* DyAsS [Pnma, No. 62]: r2SCAN ΔHf -1.81 eV atom⁻¹
* K3Ce2PuSe6 [C2/m, No. 12]: r2SCAN+rVV10 atomic volume 30.8 A^3/atom